r2SCAN+rVV10 run on clean (2×2)-reconstructed GaN(000-1) with gallium adatoms, neutral Sb atom on N's site, surface cell area 1.05 nm² finished: Bader charge of the Sb atom (in the top atomic layer (a site that bears an adatom)) = -0.46 e, Bader charge of the Sb atom (in the top atomic layer (a threefold site)) = -0.37 e, Bader partial charge on antimony in the 3rd atomic layer = -0.64 e, net Bader charge of the antimony atom in the fifth atomic layer = -0.69 e
r2SCAN+rVV10 run on adsorbate-free AlN(10-10), neutral Sb atom on N's site, surface cell area 1.23 nm² finished: q(Sb) from Bader partitioning, layer 6 = -2.19 e